We ran HSE on orthorhombic Nb2CN (space group Imm2) (remark: doubtful: it includes the strain energy of another functional's geometry) and found that its energy of mixing from NbN and NbC in the P-6m2 structure is -25.88 meV/atom.